First-principles data

When Mg2NiSi [P63/mmc] is calculated with MS-PBEl, the density of states within about 0.2 eV of the Fermi level is 0.339 states/eV per atom.